| Crystal | Space group | Case | Theory | Remark | Isotropic ⁶⁹Ga hyperfine coupling a [MHz] | Axial ⁶⁹Ga hyperfine coupling b (A∥ = a + 2b) [MHz] |
|---|---|---|---|---|---|---|
| wurtzite GaN | P63mc | Ru on Ga's site, charge 0, spin 1/2, about Cs symmetry, nucleus: Ga with 4 N at 1.93 to 1.96 Å, 6.39 Å from the atom with the most spin, mean of 2 alike | r2SCAN on HSE06 geometries | the isotropic part lacks core polarization; in a test radical the isotropic part was over 25% off the all-electron value | 18.3 | 0.62 |